First-principles data

We ran DFT (PBEsol) on a stack of monoclinic HfO2(010) between TiN(001) electrodes with 7.5 more O per nm² (interface #1) (remark: one small model of the interface; the same calculation in HSE06 failed its lab check on electron barriers) and found that its hole Schottky barrier height at the metal/oxide interface is 2.30 eV. When a stack of monoclinic HfO2(001) between Ti3AlC(001) electrodes (interface #1) is calculated with DFT (PBEsol) (remark: one small model of the interface; the same calculation in HSE06 failed its lab check on electron barriers), the hole Schottky barrier height at the metal/oxide interface is 3.56 eV. When a Ru/a-Al2O3/Ru metal–insulator–metal (MIM) stack with (0001) electrode faces (interface #2) is calculated with DFT (PBEsol) (remark: one small model of the interface; the same calculation in HSE06 failed its lab check on electron barriers), the hole Schottky barrier height at the metal/oxide interface is 2.41 eV. When a stack of orthorhombic Hf0.5Zr0.5O2 between W(001) electrodes with 6.0 more O per nm² (interface 1) is calculated with DFT (PBEsol) (remark: one small model of the interface; the same calculation in HSE06 failed its lab check on electron barriers), the hole Schottky barrier height at the metal/oxide interface is 2.81 eV. We ran DFT (PBEsol) on a stack of monoclinic HfO2(001) between TaC(001) electrodes (interface #1) (remark: one small model of the interface; the same calculation in HSE06 failed its lab check on electron barriers) and found that its hole Schottky barrier height at the metal/oxide interface is 3.52 eV. We ran HSE06 hybrid DFT on an O-enriched TaN(001)/a-Al2O3/TaN(001) stack (+4.8 O/nm²) (interface #1) (remark: one small model of the interface; this method failed its lab check on electron barriers) and found that its hole Schottky barrier height at the metal/oxide interface is 3.91 eV. We ran r2SCAN meta-GGA on a stack of amorphous Al2O3 between TiN(001) electrodes with 5.2 more O per nm² (interface 1) (remark: one small model of the interface; the same calculation in HSE06 failed its lab check on electron barriers) and found that its hole Schottky barrier height at the metal/oxide interface is 1.23 eV. When a TaN(001)/amorphous HfO2/TaN(001) MIM structure (interface #2) is calculated with LAK (remark: one small model of the interface; the same calculation in HSE06 failed its lab check on electron barriers), the hole Schottky barrier height at the metal/oxide interface is 3.82 eV. We ran DFT (PBEsol) on a MIM capacitor stack with an amorphous Al2O3 dielectric, Mo(110) electrodes and 6.2 added O atoms per nm² (interface #2) (remark: one small model of the interface; the same calculation in HSE06 failed its lab check on electron barriers) and found that its hole Schottky barrier height at the metal/oxide interface is 2.67 eV. When an O-enriched TiN(001)/a-ZrO2/TiN(001) stack (+5.2 O/nm²) (interface #1) is calculated with HSE06 hybrid DFT (remark: one small model of the interface; this method failed its lab check on electron barriers), the hole Schottky barrier height at the metal/oxide interface is 2.93 eV. When a stack of monoclinic HfO2(010) between W(110) electrodes (interface #1) is calculated with r2SCAN meta-GGA (remark: one small model of the interface; the same calculation in HSE06 failed its lab check on electron barriers), the hole Schottky barrier height at the metal/oxide interface is 3.54 eV. We ran DFT (PBEsol) on an O-enriched TiN(001)/a-SiO2/TiN(001) stack (+1.7 O/nm²) (interface #2) (remark: one small model of the interface; the same calculation in HSE06 failed its lab check on electron barriers) and found that its hole Schottky barrier height at the metal/oxide interface is 3.33 eV.